First-principles data

B3LYP-D4/C-PCM with no outer waters predicts that the aqueous species Sc(C4H4O6)(H2O)4⁺ (pentagonal bipyramidal, singlet, ligand bound by 1 alcohol OH and 2 carboxyl O, protonated at alcohol O and coordinated alcohol O; ligand, in any protonation state: L-tartrate) has a shortest scandium–carboxyl oxygen bond length of 2.052 Å, a greatest interatomic distance between scandium and a carboxyl oxygen bonded to it of 2.126 Å, a bond length from Sc to the ligand's alcohol OH of 2.281 Å, a shortest Sc–O_w bond distance of 2.182 Å and a length of the longest scandium–water bond of 2.221 Å.

B3LYP-D4/C-PCM with no outer waters predicts that aqueous [Sc(C3H2O4)(H2O)4]⁺ (octahedral, singlet, ligand bound by 2 carboxyl O; ligand, in any protonation state: malonate) has a shortest scandium–carboxyl oxygen bond length of 2.015 Å, a greatest interatomic distance between scandium and a carboxyl oxygen bonded to it of 2.025 Å, a shortest Sc–O_w bond distance of 2.164 Å and a length of the longest scandium–water bond of 2.192 Å.